According to hybrid DFT (HSE06), interstitial O near the interface of amorphous Al2O3 on amorphous InGa3Zn2O8 (0.8 Å into the amorphous InGa3Zn2O8 from interface 1, bonded to 1 O + 1 Zn at charge +1, bonded to 1 Al + 1 Ga + 1 Zn at charge -2) (remark: one site in one model; this method missed its lab check; includes rebonding) has a vertical transition level relative to the a-InGa3Zn2O8 valence band maximum, q = +1 → 0 of 3.62 eV, a reorganisation energy released in charge state 0 after vertical charge transition from +1 of 1.92 eV and a total mass-weighted displacement, +1/0 of 9.2 amu^½ Å.